Calculated properties

When unstrained GaN (wurtzite, P63mc) is measured, the band gap is 3.4 eV (at Γ). Within GW (G0W0 from PBEsol), GaN (gallium nitride) (-2% biaxial strain in the (0001) plane) is found to have a theoretical minimum direct energy gap of 3.267 eV. Mo4Se7Te (Cm) was studied in GFN1-xTB (tight binding), where its theoretical minimum direct energy gap equals 1.218 eV. CdZn3Te4 (Cm) (at 12 GPa) was studied in LDA, where its theoretical band-gap energy equals 0.72 eV. Within PBEsol, Al2InGaO6 (P-6m2) is found to have a volume of 10.9 Å³ per atom. WMoN₂ (tungsten molybdenum nitride) (P-3m1) (+2% biaxial strain in the (10-10) plane) was studied in MACE-MPA-0 (machine-learned potential), where its E(ε) − E(0) equals 19.90 meV/atom and its mean in-plane stress σ∥ (positive = tensile) equals 15.50 GPa. ZnNSe₃ (C2/m) (at 3 GPa) was studied in PBE+D3(BJ), where its longest Zn bond length in the first coordination shell equals 2.604 angstrom and its volumetric change equals -6.442 %. Within rSCAN, WMoTe4 (P-6m2) (remark: doubtful) is found to have a directionally averaged hole effective mass (harmonic mean) of 0.540 m_0. MgGeO2 (Pnma) was studied in HSE06@PBE, where its theoretical band-gap energy equals 1.96 eV. LiCaCoF₆ (lithium calcium cobalt fluoride) (Cc) was studied in PBE+U, where its E_form equals -3.14 eV per atom. Within PBE, the Co-Ni-Cu compound Co₂Ni₃Cu₂ (R3m) (-3% biaxial strain in the (0001) plane, other dimensions held) is found to have a DOS near EF (about ±0.2 eV) of 0.936 states/eV per atom, a near-EF spin polarization of -61.65 %, a max. atomic spin moment ms of 1.719 μB, an E(ε) − E(0) of 31.59 meV/atom and a mean in-plane stress σ∥ (positive = tensile) of -16.53 GPa. Within LDA, As₄S₃Te₃ (R3m) is found to have a volume of 23.1 Å³ per atom. Ni₆SbSe₂ (I4mm) was studied in MACE-MPA-0 (machine-learned potential), where its bulk modulus B0 equals 120 GPa. Within PET-OMat-S (machine-learned potential), rock-salt ScN (Fm-3m) (+3% biaxial strain in the (001) plane, other dimensions held) is found to have a softest optical mode frequency at q = 0 (negative if unstable) of 173.4 1/cm. HfSiO₄ (Cmmm) (at 3 GPa) was studied in PBE0@PBE, where its theoretical minimum direct energy gap equals 4.523 eV. Within PET-OMat-S (machine-learned potential), SnZn₄GeSi₂N₈ (P1) is found to have a volume of 11.6 Å³ per atom. Mg₅Zn₃O₈ (magnesium zinc oxide) (R3m) was studied in PBE+D3(BJ) (remark: doubtful: it includes the strain energy of another functional's geometry), where its E_form equals -2.21 eV per atom.